O interstitial in 2:1:1 (In:Ga:Zn) amorphous In-Ga-Zn oxide, at a site where it rests at charge 0 as a peroxide ion, with O bonded to In at 2.25 Å, In at 2.34 Å, and O bonded to In at 2.23 Å, In at 2.29 Å, In at 2.30 Å by DD-PBE0 (remark: a learned potential made the glass; not checked against measurements, and a related check on crystals missed; a single hole may be bound too weakly; one site in one model; a lower form of another sort isn't counted) -> (−/0) defect level below the bottom of the conduction band 0.67 eV, (2−/−) defect level below the bottom of the conduction band 1.47 eV, acceptor ionization energy (−/0) 2.31 eV, (2−/−) defect level above the top of the valence band 1.50 eV
Si, O$_{i}$ by DD-RSH-CAM (remark: a further charge may be stable; a lower state may be missing; this method missed its lab check) -> stable dopant charge state q (the only one) 0.00 e
the second transition state in the aqueous cleavage of the Si-O bond of Si(OH)2F-OSi(OH)3 (a cluster model of SiO2) by OH⁻, 2 further explicit waters, etchant at 1 mol/L, associative path; at this point: Si-O breaks by ωB97M-V/SMD//B3LYP-D4 -> Wiberg bond order (WBO) of the silicon–oxygen bond to the leaving group 0.21, central Si atomic charge (IAO) 1.94 e, leaving O atom charge (IAO) -1.07 e
zinc-blende Si$_{0.5}$Ge$_{0.5}$, V$_{Ge}$-Sb$_{Si}$, an ordered alloy, net spin 0 μB at charge -1 and 1 μB at charge -2 by r²SCAN (remark: it has rearranged away from the named sites; the same atoms are lower as another defect; this method missed its lab check) -> (2−/−) defect level above the top of the valence band 0.43 eV, (2−/−) defect level below the bottom of the conduction band 0.34 eV